| formula | space group | case | functional | remark | result |
|---|---|---|---|---|---|
| Cu2CdSiSeS3 | Cm | silicon vacancy | r2SCAN with HSE06 band edges | further charges may be stable | unpaired electrons (charge +2) 0.00; unpaired electrons (charge -1) 3; unpaired electrons (charge -2) 2; unpaired electrons (charge -3) 1 |
| Ba2CaC6O6N6 | R-3 | lanthanum at the barium position | r2SCAN with HSE06 band edges | further charges may be stable | unpaired electrons (charge +1) 0.00; unpaired electrons (charge 0) 1 |